Simulation summary

## TiMo3Te8 in Pmm2, neutral vacant molybdenum site (site 2 of 3), 24-atom supercell, referenced to the pure elements
r²SCAN results
remark: doubtful: it includes the strain energy of another functional's geometry
formation energy E_f: 3.26 eV